Calculated properties

DFT-r2SCAN predicts that N diffusion along the coincidence interface of Ru(0001) with O-terminated α-quartz SiO2(0001) (coincidence-site match of 13:4 surface cells, θ = 13.9°, SiO₂ strain -0.9%, -0.9%) (remark: this method missed its lab check; an idealized interface; some host atoms leave their sites in the lowest form) has an energy of the interstitial N above the most stable state of N there of 0.00 eV.